First-principles data

- LiFeF4 (space group I-4): HSE06 calculated VBM–CBM gap 6.03 eV
- zinc pyroarsenate (space group C2/c): HSE06 calculated VBM–CBM gap 4.24 eV
- CdMgSSe (space group R3m), +1.5% biaxial strain parallel to (0001): LDA calculated VBM–CBM gap 1.13 eV
- Pb₂Zn₃STe₄ (space group R3m): HISS calculated VBM–CBM gap 0.97 eV
- Ba₂AuAs (space group R3m): SCAN calculated VBM–CBM gap 0.79 eV
- Mo₂Ru₃Al₂Rh (space group Amm2): PBEsol calculated VBM–CBM gap 0.00 eV
- CsAuBr6 (space group R-3): PBEsol calculated VBM–CBM gap 0.61 eV
- full-Heusler TaFe₂Al: LC-ωPBE calculated VBM–CBM gap 6.43 eV
- La₂CaTiO₆ (space group R3̄): HSE06 calculated VBM–CBM gap 4.96 eV
- Rb₂YBiS₄ (space group P2/m), under an applied pressure of 4 GPa: MGGAC calculated VBM–CBM gap 2.78 eV
- In5P4As (space group Imm2): HSE06 calculated VBM–CBM gap 1.16 eV
- Cu₂HgSiSTe₃ (space group Cm): HSE06 calculated VBM–CBM gap 0.92 eV